Calculated properties

We ran PBEsol on IrNiGeSi(110) surface (#25) (film thickness 6.8 Å) and found that its calculated band gap is 0.00 eV.

We ran WC on Mg$_{2}$CeLa(110) surface (#225) (film thickness 5.4 Å) and found that its calculated band gap is 0.00 eV.